Ni6AuZn5 (space group #10), (001)-oriented surface, film thickness 6.2 Å by DFT-PBEsol (remark: doubtful: the cell's symmetry or starting geometry may have kept it from a lower structure) -> work function 4.93 eV